DFT results

Ca2Au2MgZn3Ga2 (C2) by r2SCAN meta-GGA → formation energy per atom -0.48 eV per atom
Bi2Sb2STe5 (Cm), sheet, 1 layer thick by SevenNet-l3i5+D3(BJ) (machine-learned potential) → formation energy per atom -0.15 eV per atom
Pd-Au-Ga compound Pd2AuGa2 (P4/mbm) by r²SCAN+SOC (remark: doubtful: it includes the strain energy of another functional's geometry) → formation energy per atom -0.48 eV per atom
lithium iron tin oxide LiFeSn2O6 (C2/c) by r²SCAN+rVV10 (remark: not the ground state; doubtful: it includes the strain energy of another functional's geometry) → formation energy per atom -1.80 eV per atom
Y2Fe3RuAs2P2 (C2) by mBEEF (remark: doubtful: it includes the strain energy of another functional's geometry) → formation energy per atom -0.81 eV per atom
Nb-Fe-Pt-Sn compound Nb2FePtSn2 (I-42d) by DFT (PBEsol) → formation energy per atom -0.42 eV per atom
yttrium tin nitride Y2SnN (R-3m) by MACE-MPA-0 (machine-learned potential) → formation energy per atom -1.19 eV per atom
Rh-Pt compound RhPt3 (Pm-3m) by PET-MAD-S 1.6 (machine-learned potential) → formation energy per atom -0.04 eV per atom
ZnGeO3 (Pnma) by DFT (PBEsol) → formation energy per atom -1.60 eV per atom
MgZnPb6S6Se2 (Imm2) by TM (remark: doubtful: it includes the strain energy of another functional's geometry) → formation energy per atom -0.61 eV per atom
Ag-Cu compound AgCu7 (I4/mmm) by r2SCAN meta-GGA → formation energy per atom 0.05 eV per atom
OsHCl6 (C2/m) by DFT-LDA (remark: doubtful) → formation energy per atom -0.88 eV per atom
GaAlBAs3 (Imm2) by PET-OMAD-S (machine-learned potential) → formation energy per atom -0.09 eV per atom
Hf4CN2 (P1) by PET-OMAD-S (machine-learned potential) → formation energy per atom -1.41 eV per atom
Pd-Cu-Ni-In compound Pd4CuNiIn6 (I4/mmm) by DFT-LDA (remark: doubtful: it includes the strain energy of another functional's geometry) → formation energy per atom -0.36 eV per atom
calcium indium oxide Ca3InO (Pm-3m) by DFT (PBEsol) → formation energy per atom -1.47 eV per atom
lanthanum scandium aluminum oxide LaScAl2O6 (Imm2) by DFT (PBEsol) → formation energy per atom -3.35 eV per atom
strontium indium aluminum germanide SrInAlGe2 (P3m1) by HSE06 hybrid DFT (remark: doubtful: it includes the strain energy of another functional's geometry) → formation energy per atom -0.36 eV per atom
Zr2GaN (R3m) by r2SCAN meta-GGA → formation energy per atom -1.25 eV per atom
Bi2Te2Se (Cm) by rVV10 → formation energy per atom -0.25 eV per atom; vs measured: Bi2Te2Se (R-3m): formation enthalpy = -0.232 eV/atom
Mg2Pt5AsP (P4mm) by DFT-LDA (remark: doubtful: it includes the strain energy of another functional's geometry) → formation energy per atom -0.57 eV per atom
hafnium tantalum carbide HfTa3C2 (C2/m) by DFT-LDA (remark: doubtful: it includes the strain energy of another functional's geometry) → formation energy per atom -0.61 eV per atom
indium tin iodide InSnI3 (C2/m) by MACE-MPA-0+D3(BJ) (machine-learned potential) → formation energy per atom -0.78 eV per atom
Mg-Ag-Al-Ga compound Mg12Ag2AlGa (Cmmm) by PET-OMat-S (machine-learned potential) → formation energy per atom -0.05 eV per atom
NbMoSe3Te (Pmn21) by MS-PBEl (remark: doubtful: it includes the strain energy of another functional's geometry) → formation energy per atom -0.60 eV per atom
niobium cobalt telluride NbCoTe2 (P3m1) by DFT-LDA → formation energy per atom -0.49 eV per atom
TiMo2S3Se3 (Cm), sheet, 1 layer thick by r²SCAN+rVV10 (remark: doubtful: it includes the strain energy of another functional's geometry) → formation energy per atom -0.92 eV per atom
Nb-Mo-Co compound Nb5Mo4Co (P4/mmm) by HSE06 hybrid DFT (remark: doubtful: it includes the strain energy of another functional's geometry) → formation energy per atom -0.03 eV per atom
W2Mo4C5Si (P3m1) by PET-OMat-S (machine-learned potential) → formation energy per atom -0.17 eV per atom
CaSn2S3 (I4/mmm) by r²SCAN+SOC → formation energy per atom -1.08 eV per atom
Bi6Se4S2Te3 (Cm) by rev-vdW-DF2 → formation energy per atom -0.36 eV per atom
lanthanum copper oxide La2Cu2O5 (C2/m) by DFT (PBEsol) → formation energy per atom -2.18 eV per atom